solution-phase reaction CH₃C(O)OOH + SiH(OH)(GeH₃)₂ → CH₃COOH + SiH(OH)(GeH₃)(OGeH₃) (solvent: water), non-ionized species at 1 mol·L⁻¹ in pure water, solvent not modeled explicitly; r²SCAN-D4/SMD//B3LYP-D4 (remark: checked against only a few measurements); Gibbs energy of reaction at 25 °C -438.4 kJ/mol
solution-phase reaction Cl₂ + SiH₂(SiH₃)₂ → HCl + SiHCl(SiH₃)₂ (solvent: water), non-ionized species at 1 mol·L⁻¹ in pure water, solvent not modeled explicitly; ωB97M-V/SMD//B3LYP-D4 (remark: checked against only a few measurements); Gibbs energy of reaction at 25 °C -268.5 kJ/mol; electronic energy of reaction -272.0 kJ/mol
solution-phase reaction HCl + GaCl₂(PH₂)(H₂O) → PH₃ + GaCl₃(H₂O) (solvent: water), non-ionized species at 1 mol·L⁻¹ in pure water, solvent not modeled explicitly; DLPNO-CCSD(T)/CBS//B3LYP-D4 plus ωB97M-V/SMD solvation (remark: checked against only a few measurements); Gibbs energy of reaction at 25 °C -66.5 kJ/mol
H₂O₂(aq) + Y(OH)₂(OSi(OH)₃)(H₂O)(aq) → Y(OH)₂(OOH)(H₂O)(aq) + Si(OH)₄(aq), non-ionized species at 1 mol·L⁻¹ in pure water, solvent not modeled explicitly; DLPNO-CCSD(T)/CBS//B3LYP-D4 plus ωB97M-V/SMD solvation (remark: checked against only a few measurements); Gibbs energy of reaction at 25 °C 7.6 kJ/mol
the aqueous reaction Si(CH3)(OSiH3)3 + HCl → SiCl(CH3)(OSiH3)2 + SiH3(OH), undissociated molecules at 1 mol/L in pure water, no explicit solvent; ωB97M-V/C-PCM//B3LYP-D4 (remark: checked against only a few measurements); Gibbs energy of reaction at 25 °C 15.1 kJ/mol
aqueous reaction H3PO4 + H4O7Si4 (SMILES O[Si]12O[SiH]3O[SiH](O[SiH](O3)O1)O2) → H2O + H5O10PSi4 (SMILES O=P(O)(O)O[Si]12O[SiH]3O[SiH](O[SiH](O3)O1)O2), non-ionized species at 1 mol·L⁻¹ in pure water, solvent not modeled explicitly; LC-ωPBE-D3(BJ)/SMD//B3LYP-D4 (remark: checked against only a few measurements); Gibbs energy of reaction at 25 °C 14.8 kJ/mol
solution-phase reaction SiH₂(NH₂)(NHSiH₃) + H₂O → SiH₂(OH)(NH₂) + SiH₃(NH₂) (solvent: water), non-ionized species at 1 mol·L⁻¹ in pure water, solvent not modeled explicitly; LC-ωPBE-D3(BJ)/SMD//B3LYP-D4 (remark: checked against only a few measurements); Gibbs energy of reaction at 25 °C -36.1 kJ/mol
aq. reaction forming GeF₂(OH)₂ plus Ge(OH)₄ from H₂O plus Ge(OH)₃(OGeF₂(OH)), non-ionized species at 1 mol·L⁻¹ in pure water, solvent not modeled explicitly; ωB97M-V/SMD//B3LYP-D4 (remark: checked against only a few measurements); Gibbs energy of reaction at 25 °C -7.5 kJ/mol; electronic energy of reaction 11.1 kJ/mol
aq. reaction forming Ta(O)(OH)₂(NH₂) plus Ta(O)Cl(OH)₂ from HCl plus Ta(O)(OH)₂(NHTa(O)(OH)₂), non-ionized species at 1 mol·L⁻¹ in pure water, solvent not modeled explicitly; r²SCAN-D4/SMD//B3LYP-D4 (remark: checked against only a few measurements); Gibbs energy of reaction at 25 °C -67.9 kJ/mol
solution-phase reaction H₂O₂ + GeF₂(SiH₃)₂ → H₂O + GeF₂(SiH₃)(OSiH₃) (solvent: water), non-ionized species at 1 mol·L⁻¹ in pure water, solvent not modeled explicitly; ωB97M-V/C-PCM//B3LYP-D4 (remark: checked against only a few measurements); Gibbs energy of reaction at 25 °C -450.9 kJ/mol
solution-phase reaction HF + Si(NH₂)(OSiH₃)₂(NHSiH₃) → SiH₃(NH₂) + SiF(NH₂)(OSiH₃)₂ (solvent: water), non-ionized species at 1 mol·L⁻¹ in pure water, solvent not modeled explicitly; DLPNO-CCSD(T)/CBS//B3LYP-D4 plus ωB97M-V/SMD solvation (remark: checked against only a few measurements; the continuum hydrates HF too weakly); Gibbs energy of reaction at 25 °C -72.2 kJ/mol
solution-phase reaction H₂O₂ + Si(GeH₃)(OSiH₃)₃ → H₂O + Si(OGeH₃)(OSiH₃)₃ (solvent: water), non-ionized species at 1 mol·L⁻¹ in pure water, solvent not modeled explicitly; DLPNO-CCSD(T)/CBS//B3LYP-D4 plus ωB97M-V/SMD solvation (remark: checked against only a few measurements); Gibbs energy of reaction at 25 °C -480.9 kJ/mol
exchange reaction As(OH)₂(OAs(OH)₂) + H₃PO₄ → P(O)(OH)₂(OAs(OH)₂) + As(OH)₃ in aqueous medium, non-ionized species at 1 mol·L⁻¹ in pure water, solvent not modeled explicitly; LC-ωPBE-D3(BJ)/SMD//B3LYP-D4 (remark: checked against only a few measurements); Gibbs energy of reaction at 25 °C -12.5 kJ/mol
the aqueous reaction H2O2 + GeH3(GeH3) → H2O + GeH2(OH)(GeH3), undissociated molecules at 1 mol/L in pure water, no explicit solvent; ωB97M-V/C-PCM//B3LYP-D4 (remark: checked against only a few measurements); Gibbs energy of reaction at 25 °C -345.1 kJ/mol
solution-phase reaction H₂O₂ + SiH(GeH₃)₃ → H₂O + SiH(GeH₃)₂(OGeH₃) (solvent: water), non-ionized species at 1 mol·L⁻¹ in pure water, solvent not modeled explicitly; ωB97M-V/SMD//B3LYP-D4 (remark: checked against only a few measurements); Gibbs energy of reaction at 25 °C -408.1 kJ/mol; electronic energy of reaction -421.8 kJ/mol
solution-phase reaction H₂O₂ + SiH(SiH₃)₂(OSiH₃) → H₂O + SiH(SiH₃)(OSiH₃)₂ (solvent: water), non-ionized species at 1 mol·L⁻¹ in pure water, solvent not modeled explicitly; DLPNO-CCSD(T)/CBS//B3LYP-D4 plus ωB97M-V/SMD solvation (remark: checked against only a few measurements); Gibbs energy of reaction at 25 °C -537.2 kJ/mol
the aqueous reaction HOCl + SiH(OSiH3)3 → HCl + Si(OH)(OSiH3)3, undissociated molecules at 1 mol/L in pure water, no explicit solvent; PBE0-D3(BJ)/SMD//B3LYP-D4 (remark: checked against only a few measurements); Gibbs energy of reaction at 25 °C -353.1 kJ/mol
solution-phase reaction HF + Si(OH)₃(OSiH₃) → SiH₃(OH) + SiF(OH)₃ (solvent: water), non-ionized species at 1 mol·L⁻¹ in pure water, solvent not modeled explicitly; ωB97M-V/SMD//B3LYP-D4 (remark: checked against only a few measurements; the continuum hydrates HF too weakly); Gibbs energy of reaction at 25 °C -29.5 kJ/mol; electronic energy of reaction -22.8 kJ/mol
solution-phase reaction CH₃C(O)OOH + Ge(OH)(GeH₃)₂(SiH₃) → CH₃COOH + Ge(OH)(GeH₃)(SiH₃)(OGeH₃) (solvent: water), non-ionized species at 1 mol·L⁻¹ in pure water, solvent not modeled explicitly; DLPNO-CCSD(T)/CBS//B3LYP-D4 plus ωB97M-V/SMD solvation (remark: checked against only a few measurements); Gibbs energy of reaction at 25 °C -368.3 kJ/mol
solution-phase reaction CH₃C(O)OOH + Si(OH)(CH₃)(SiH₃)₂ → CH₃COOH + Si(OH)(CH₃)(SiH₃)(OSiH₃) (solvent: water), non-ionized species at 1 mol·L⁻¹ in pure water, solvent not modeled explicitly; r²SCAN-D4/SMD//B3LYP-D4 (remark: checked against only a few measurements); Gibbs energy of reaction at 25 °C -516.0 kJ/mol
aq. reaction forming W(O)₂(OH)₂ plus W(O)₂(OH)(OOH) from H₂O₂ plus W(O)₂(OH)(OW(O)₂(OH)), non-ionized species at 1 mol·L⁻¹ in pure water, solvent not modeled explicitly; r²SCAN-D4/SMD//B3LYP-D4 (remark: checked against only a few measurements); Gibbs energy of reaction at 25 °C 9.4 kJ/mol
solution-phase reaction H₂O₂ + GeF(OH)₃ → HF + Ge(OH)₃(OOH) (solvent: water), non-ionized species at 1 mol·L⁻¹ in pure water, solvent not modeled explicitly; LC-ωPBE-D3(BJ)/SMD//B3LYP-D4 (remark: checked against only a few measurements; the continuum hydrates HF too weakly); Gibbs energy of reaction at 25 °C 45.2 kJ/mol
aq. reaction forming Si(OH)₄ plus SiH₃(CH₂SiH₃) from H₂O plus Si(OH)₃(CH(SiH₃)₂), non-ionized species at 1 mol·L⁻¹ in pure water, solvent not modeled explicitly; r²SCAN-D4/SMD//B3LYP-D4 (remark: checked against only a few measurements); Gibbs energy of reaction at 25 °C -96.9 kJ/mol
reaction CH₃COOH + Ta(O)(OH)₂(OTa(O)(OH)₂) → Ta(O)(OH)₂(OC(O)(CH₃)) + Ta(O)(OH)₃ in aqueous solution, non-ionized species at 1 mol·L⁻¹ in pure water, solvent not modeled explicitly; PBE0-D3(BJ)/SMD//B3LYP-D4 (remark: checked against only a few measurements); Gibbs energy of reaction at 25 °C 28.1 kJ/mol
the aqueous reaction HCl + Zn(OH)(OGa(OH)2(H2O))(H2O)2 → GaCl(OH)2(H2O) + Zn(OH)2(H2O)2, undissociated molecules at 1 mol/L in pure water, no explicit solvent; ωB97M-V/SMD//B3LYP-D4 (remark: checked against only a few measurements); Gibbs energy of reaction at 25 °C -0.3 kJ/mol; electronic energy of reaction 23.0 kJ/mol
H₂O₂(aq) + Ga(OH)₂(OGaF₂(H₂O))(H₂O)(aq) → GaF₂(OOH)(H₂O)(aq) + Ga(OH)₃(H₂O)(aq), non-ionized species at 1 mol·L⁻¹ in pure water, solvent not modeled explicitly; PBE0-D3(BJ)/SMD//B3LYP-D4 (remark: checked against only a few measurements); Gibbs energy of reaction at 25 °C 58.4 kJ/mol
the aqueous reaction H2O2 + Ge(OH)3(OGeH3) → Ge(OH)3(OOH) + GeH3(OH), undissociated molecules at 1 mol/L in pure water, no explicit solvent; r²SCAN-D4/SMD//B3LYP-D4 (remark: checked against only a few measurements); Gibbs energy of reaction at 25 °C 16.0 kJ/mol
the aqueous reaction HF + GeH(OH)2(SiH3) → H2 + GeF(OH)2(SiH3), undissociated molecules at 1 mol/L in pure water, no explicit solvent; ωB97M-V/SMD//B3LYP-D4 (remark: checked against only a few measurements; the continuum hydrates HF too weakly); Gibbs energy of reaction at 25 °C -56.1 kJ/mol; electronic energy of reaction -53.0 kJ/mol
solution-phase reaction HF + SiF(NH₂)₃ → NH₃ + SiF₂(NH₂)₂ (solvent: water), non-ionized species at 1 mol·L⁻¹ in pure water, solvent not modeled explicitly; ωB97M-V/SMD//B3LYP-D4 (remark: checked against only a few measurements; the continuum hydrates HF too weakly); Gibbs energy of reaction at 25 °C -84.9 kJ/mol; electronic energy of reaction -87.7 kJ/mol
solution-phase reaction CH₃C(O)OOH + SiF(SiH₃)₃ → CH₃COOH + SiF(SiH₃)₂(OSiH₃) (solvent: water), non-ionized species at 1 mol·L⁻¹ in pure water, solvent not modeled explicitly; r²SCAN-D4/SMD//B3LYP-D4 (remark: checked against only a few measurements); Gibbs energy of reaction at 25 °C -498.6 kJ/mol
aq. reaction forming TiF(OH)₂(OOH) plus Ti(OH)₃(NH₂) from HF plus Ti(OH)₂(OOH)(NHTi(OH)₃), non-ionized species at 1 mol·L⁻¹ in pure water, solvent not modeled explicitly; PBE0-D3(BJ)/SMD//B3LYP-D4 (remark: checked against only a few measurements; the continuum hydrates HF too weakly); Gibbs energy of reaction at 25 °C -86.2 kJ/mol
solution-phase reaction H₂O + SiF(OH)₂(OSiH₃) → SiH₃(OH) + SiF(OH)₃ (solvent: water), non-ionized species at 1 mol·L⁻¹ in pure water, solvent not modeled explicitly; ωB97M-V/C-PCM//B3LYP-D4 (remark: checked against only a few measurements); Gibbs energy of reaction at 25 °C 4.3 kJ/mol